Calculated properties

| compound | system | functional | remark | result |
|---|---|---|---|---|
| bilayer of α-In2Se3-type Ga2Se3 (fourfold side up) on α-In2Se3-type Ga2Se3 (fourfold side down) with its upper layer shifted 1/6 of the cell's long diagonal from AbBcA AcBbA stacking | sites lettered from the bottom, anions in capitals, AbBcA BaCcB is at 1/3 | r2SCAN+rVV10 | not checked against measurements | E_tot − E_tot(AbBcA BaCcB stacking) 43.20 meV per unit cell; vertical separation between the closest atomic planes of neighboring layers 3.494 Å; electrostatic potential of the top vacuum region relative to the bottom one 44.1 mV |
| bilayer of α-In2Se3-type Ga2S3 (fourfold side up) on α-In2Se3-type Ga2S3 (fourfold side down) in AbBcA AcBbA stacking | atomic planes listed from the bottom, A/B/C for anions and a/b/c for cations | HSE06-D3(BJ) on r2SCAN+rVV10 geometries | not checked against measurements; sensitive to the layer spacing, which this method didn't relax | E_tot − E_tot(AbBcA BaCcB stacking) 101.98 meV per unit cell |
| bilayer of α-In2Se3 (fourfold side up) on α-In2Se3 (fourfold side down) midway between AbBcA BaCcB and AbBcA CbAaC stacking | ε_biaxial = -1%, registry given bottom first, anions in caps | HSE06-D3(BJ) on r2SCAN+rVV10 geometries | not checked against measurements; a layer's own planes slip at some shifts, so it may keep its form only by symmetry; sensitive to the layer spacing, which this method didn't relax | E_tot − E_tot(AbBcA BaCcB stacking) 31.94 meV per unit cell |